According to optB88-vdW//rev-vdW-DF2, N₂O* → N₂* + O* on Ru(0001) with 1.9 chd per nm² (1.59 nm² cell, chd: 1,3-cyclohexadiene) (remark: the same calculation in rev-vdW-DF2 missed its lab check on clean surfaces' barriers; the clean surface's value is doubtful; the clean surface's cell may differ in width) has a change in apparent activation energy relative to the clean surface, both measured from the gas phase of -0.25 eV. At the r2SCAN+rVV10//rev-vdW-DF2 level, Ir(CH₂CHCH₂)₃* + O* → Ir(CH₂CHCH₂)₂(CH₂CHCH)* + OH* over Ir(211) at an O precoverage of 7.7 per nm² (1.82 nm² surface supercell) (remark: the same calculation in rev-vdW-DF2 missed its lab check on clean surfaces' barriers; a lower path, on which other bonds change too, may exist; it binds differently on the clean surface; the clean surface's cell may differ in width) shows a change in apparent activation energy relative to the clean surface, both measured from the gas phase of 3.56 eV. At the optB88-vdW//rev-vdW-DF2 level, the reaction Mo((CH3)3CN)2(N(CH3)2)2* → Mo((CH3)3CN)2(CH3NCH2)(N(CH3)2)* + H* on Mo(110) precovered with 14.3 Si per nm² (1.75 nm² cell) (remark: the same calculation in rev-vdW-DF2 missed its lab check on clean surfaces' barriers; the clean surface's cell may differ in width) shows a change in apparent activation energy relative to the clean surface, both measured from the gas phase of 3.83 eV.